First-principles data

r2SCAN gives an O vacancy near the interface of Al2O3 on Al0.25Ga0.75N(0001) (3.6 Å into the amorphous Al2O3 from interface 1, the Ga face, (0001), of Al0.25Ga0.75N against Al2O3, at a site bonded to 3 Al, Fermi level at the VBM of Al0.25Ga0.75N, against O2 molecules) (remark: one site in one model; not checked against measurements) a defect formation energy E_f for q = 0 of 6.58 eV.

HISS predicts that interstitial O in a non-crystalline In-Ga-Zn mixed oxide (In:Ga:Zn = 2:1:1 by moles of metal) (at a site where it rests at charge 0 as a peroxide ion, with O bonded to Zn at 2.09 Å, Zn at 2.13 Å, In at 2.36 Å, and O bonded to Ga at 1.95 Å, Zn at 2.08 Å, In at 2.36 Å, Fermi level at the conduction band minimum, against ½O2) (remark: a learned potential made the glass; not checked against measurements, and a related check on crystals missed; a single hole may be bound too weakly; one site in one model; includes a lasting rearrangement of the glass) has an E^f (q = -1) of -0.07 eV.